Calculated properties

Compound & Symmetry & Theory & net spin moment [μ_B/atom] \\
\hline
hexagonal Cu$_5$FeGa$_6$O$_{13}$ & P$\bar{6}$m2 & r2SCAN+U & 0.00 \\